GeHfRu₄Zn₂ in P4/mmm was studied in LDA (remark: doubtful: it includes the strain energy of another functional's geometry), where its ΔE_f equals -0.3 eV per atom.

Within HSE06, La3Ni2C6 in I4/mmm is found to have a ΔE_f of 0.9 eV per atom.

ordered K₀.₄Na₀.₆Br in C2/m was studied in r2SCAN, where its ΔE_f equals -1.9 eV per atom.

K₂S₄SrZn₂ in C2/m was studied in vdW-DF2, where its ΔE_f equals -1.6 eV per atom.

Within r2SCAN+D3(BJ), I₄NbZn in C2/m is found to have a ΔE_f of -0.6 eV per atom.

Within rSCAN, Ag₈V in I4/mmm (remark: doubtful: it includes the strain energy of another functional's geometry) is found to have a ΔE_f of 0.1 eV per atom.

ordered PtS₁.₅Se₀.₂₅Te₀.₂₅ in P3m1 was studied in r2SCAN+rVV10, where its ΔE_f equals -0.5 eV per atom.

Within PBEsol, UCd in P4/mmm is found to have a ΔE_f of 0.3 eV per atom.

Within PBEsol, Ag₂GaGeO₆Y in C2 is found to have a ΔE_f of -1.7 eV per atom.

Within PET-MAD-S 1.6 (machine-learned potential), Al₅As₃Ga₂P₄ in R3m is found to have a ΔE_f of -0.6 eV per atom.

Within PET-OMat-S (machine-learned potential), Au₅Pt in C2/m is found to have a ΔE_f of 0.0 eV per atom.

Within PET-OMAD-S (machine-learned potential), Ge₄IrPt₂ in C2/m is found to have a ΔE_f of -0.4 eV per atom.